Computed values

millerite (nickel sulphide) in R3m, #160 / r2SCAN meta-GGA / magnitude of the S quadrupole coupling constant: 0.982 MHz / highest S NQR frequency: 0.496 MHz
hexagonal YZrCu₂Ga₂ in P6̄m2, #187 / r2SCAN meta-GGA / magnitude of the Ga quadrupole coupling constant: 40.6 MHz / highest Ga NQR frequency: 20.3 MHz
tetragonal V₂Pd₉Al in P4/mmm, #123 / r2SCAN meta-GGA / magnitude of the Al quadrupole coupling constant: 0.343 MHz / highest Al NQR frequency: 0.103 MHz
monoclinic Li₃BiZn₂O₆ in C2/m, #12 / r2SCAN meta-GGA / magnitude of the Zn quadrupole coupling constant: 3.25 MHz / highest Zn NQR frequency: 0.947 MHz
tetragonal NbMnNi₂ in P4/mmm, #123 / r2SCAN meta-GGA / magnitude of the Mn quadrupole coupling constant: 2.63 MHz / highest Mn NQR frequency: 0.788 MHz / Vzz at the Ni nucleus: 1.90 ×10²¹ V/m² / EFG asymmetry (Ni): 0.47 / magnitude of the Ni quadrupole coupling constant: 7.46 MHz / highest Ni NQR frequency: 3.87 MHz
orthorhombic manganese aluminum in Pmma, #51 / r2SCAN meta-GGA / magnitude of the Al quadrupole coupling constant: 1.16 MHz / highest Al NQR frequency: 0.311 MHz
Y2PCl2 in P-3m1 / r2SCAN+rVV10 / magnitude of the Cl quadrupole coupling constant: 2.50 MHz / highest Cl NQR frequency: 1.25 MHz
rhombohedral Sr₂CaPdPt₆B₂ in R3̄m, #166 / r2SCAN meta-GGA / magnitude of the Ca quadrupole coupling constant: 3.56 MHz / highest Ca NQR frequency: 0.763 MHz / Vzz at the Pd nucleus: -12.0 ×10²¹ V/m² / EFG asymmetry (Pd): 0.00 / magnitude of the Pd quadrupole coupling constant: 191 MHz / highest Pd NQR frequency: 57.3 MHz
Ba3Zr2MoO9 in C2/m / r2SCAN+U / magnitude of the Mo quadrupole coupling constant: 5.38 MHz / highest Mo NQR frequency: 1.61 MHz
tetragonal lanthanum copper oxytelluride in P4/nmm, #129 / r2SCAN meta-GGA / magnitude of the Cu quadrupole coupling constant: 2.67 MHz / highest Cu NQR frequency: 1.34 MHz / Vzz at the O nucleus: 0.31 ×10²¹ V/m² / EFG asymmetry (O): 0.00 / magnitude of the O quadrupole coupling constant: 0.189 MHz / highest O NQR frequency: 0.057 MHz
C10H9CuN3O6PV in P-1 / r2SCAN+rVV10 / magnitude of the V quadrupole coupling constant: 5.82 MHz / highest V NQR frequency: 1.19 MHz / Vzz at the P nucleus: -5.30 ×10²¹ V/m² / EFG asymmetry (P): 0.70
CsK2Cu2F7 in I4/mmm / r2SCAN+U / magnitude of the K quadrupole coupling constant: 1.35 MHz / highest K NQR frequency: 0.676 MHz / Vzz at the Cu nucleus: 29.8 ×10²¹ V/m² / EFG asymmetry (Cu): 0.00 / magnitude of the Cu quadrupole coupling constant: 158 MHz / highest Cu NQR frequency: 79.2 MHz